Mo(110), with half a layer of O in threefold hollows (2×1), surface Mo atom (bonded to 2 O and 10 Mo, and to Cl of the adsorbate; 1.1 Å below the adsorbate-free surface's top heavy atom) beside reacted BCl3 (split into BCl2 (on Mo and O) and Cl (on Mo)), coverage 0.89 per nm²; r2SCAN ΔSCF on r2SCAN+rVV10 geometries (remark: its lab check passed, but had no case like this; other products may be lower); molybdenum 3d5/2 electron binding energy below the Fermi level after calibration against a single experimental peak 228.34 eV; Mo 3d5/2 BE shift from the substrate signal 0.44 eV; initial-state Mo 3d5/2 chemical shift referenced to the substrate signal 0.57 eV; final-state component of the Mo 3d5/2 CLS (referenced to the substrate line) -0.13 eV